Simulation summary

| Formula | Symmetry | System | Theory | Remark | Result | experiment |
|---|---|---|---|---|---|---|
| orthorhombic As1 In6 P5 | C222, orthorhombic | -2.4% isotropic strain within the (001) plane | DFT (r2SCAN) | - | harmonic mean of the directional hole effective masses 0.150 m_e; E_strained − E_unstrained 9.112 meV atom⁻¹; average in-plane stress (tensile positive) -2.364 GPa | - |
| monoclinic Ge4 Ni1 Pt1 Ru2 | Pm, monoclinic | - | DFT (PBEsol) | - | average volume per atom 15 Å³/atom | - |
| Ca1 H2 O2 | - | two-dimensional crystal | DFT (PBE) | - | conduction band minimum below the vacuum level 1.2 eV | - |
| tetragonal C1 Hf1 N2 Zr2 | I4/mmm, tetragonal | - | DFT (PBEsol) | - | average volume per atom 12 Å³/atom | - |
| AgLiTaNbO6 | R3 | - | vdW-DF-cx | doubtful | harmonic mean of the directional hole effective masses 1.880 m_e | - |
| rhombohedral Bi1 In2 P1 | R3m, rhombohedral | using the In₂PSb cell parameters | DFT (r2SCAN) | - | near-Fermi-level density of states (DOS, window half-width ≈ 0.2 eV) 0.088 states/eV per atom | - |
| orthorhombic Sc1 Ta1 V1 Zr1 | Pmm2, orthorhombic | +2.25% isotropic strain within the (001) plane | revPBE | - | theoretical electronic band gap 0.0 eV | - |
| 2H-tungsten diselenide | - | - | GW (G0W0@LDA) | doubtful | theoretical direct band gap 1.811 eV | smallest direct gap 1.73 eV (2H) |